Computed values

TaRu in P2/m was studied in r2SCAN, where its modulus of elasticity in shear equals 113 GPa and its elastic modulus equals 296 GPa. Experiment gives TaRu (L1_0, P4/mmm) a Young's modulus of 250 GPa.